Simulation summary

| compound | system | theory | remark | 0/-1 CTL referenced to the 4H-SiC VBM [eV] |
|---|---|---|---|---|
| dangling bond of Si3≡C• type near the Al2O3/4H-SiC(0001) interface | 4H-SiC(000-1) C-face/Al2O3, interface no. 2, 1.0 Å on the semiconductor side | HISS | one site in one model; the same calculation in HSE06 failed its lab check | 1.82 |